At the DFT-HSE06 level, extra O atom at an interstitial site near the SiO2/Si3N4 interface (5.5 Å from interface 1 in a-SiO2, bonded to 2 Si for q = 0 and to 2 Si for q = -2) (remark: one site in one model; the defect moves or rebonds away from this site; not converged with the cell's size; its depth differs with its charge; this method missed its lab check) shows an effective Hubbard correlation energy U of the defect at charge -1 of -0.12 eV.
According to DFT-r2SCAN, interstitial O near the interface of amorphous SiO2 on amorphous InGaZnO4 (1.6 Å into the amorphous SiO2 from interface 2, bonded to 2 O at charge +2, bonded to 2 Si at charge -2) (remark: one site in one model; the defect moves or rebonds away from this site; not converged with the cell's size; its depth differs with its charge; the same calculation in HSE06 missed its lab check) has an effective Hubbard correlation energy U of the defect at charge 0 of 2.62 eV.
At the HSE06 (relaxed in HSE06) level, O_i defect in amorphous In-Ga oxide, cation ratio In:Ga = 1:1 (peroxo site, q = 0 geometry: d(O–Ga) = 1.90 Å, d(O–In) = 2.43 Å, d(O′–In) = 2.12 and 2.14 Å) (remark: a learned potential made the glass; not checked against measurements, and a related check on crystals missed; one site in one model) shows an effective U of the defect of -0.72 eV.
According to DFT-r2SCAN, nitrogen incorporated in place of oxygen in the amorphous InGaZnO4 network (O site with Ga–O = 1.89 Å, Zn–O = 2.07, 2.15 Å and In–O = 2.13 Å before defect formation) (remark: a learned potential made the glass; not checked against measurements, and a related check on crystals missed; a single hole may be bound too weakly; one site in one model) has an effective U of the defect of 0.35 eV.